Q: What does r²SCAN give for Sr<sub>2</sub>RuTaO<sub>6</sub> (P4/mmm)?
A: The D(E) averaged from about 0.2 eV below to about 0.2 eV above E<sub>F</sub> is 0.191 states/eV per atom, the spin polarization near E<sub>F</sub> is -82.64 % and the largest atomic spin magnetic moment is 0.818 μ_B.